DFT results

Q: What does PBE give for FeNiB2 (Amm2)?
A: The DOS within ~0.2 eV of EF is 0.391 states/eV per atom, the mean carrier speed at the Fermi energy is 3.453 10⁵ m/s, the spin polarization around the Fermi energy is 10.02 % and the maximum local spin moment is 1.195 Bohr magnetons.